{"compound": "CdZn7S5Se3", "space_group": "P3m1", "method": "r2SCAN", "volume [Å3/atom]": 21.4}
{"compound": "CuTlGeS₄", "space_group": "I4̄, No. 82", "method": "PET-OMat-S (machine-learned potential)", "volume [Å3/atom]": 23.9}
{"compound": "spinel Ge₃N₄", "method": "PET-OMat-S (machine-learned potential)", "volume [Å3/atom]": 10.2}
{"compound": "ordered MoGe₀.₅Sn₀.₅", "space_group": "R3̄m, No. 166", "method": "HSE06", "volume [Å3/atom]": 21.7}
{"compound": "RbKPdCl₄", "space_group": "Pmmm, No. 47", "method": "HSE06", "volume [Å3/atom]": 32.2}
{"compound": "Ba₂SrCu₆Al₃", "space_group": "C2/m, No. 12", "method": "HSE06", "volume [Å3/atom]": 22.9}
{"compound": "Sc4Ir2Au", "space_group": "R-3m", "method": "r2SCAN", "volume [Å3/atom]": 19.2}
{"compound": "ordered Mg₀.₂Hg₀.₂Zn₀.₆S", "space_group": "R3m, No. 160", "method": "HSE06", "volume [Å3/atom]": 21.6}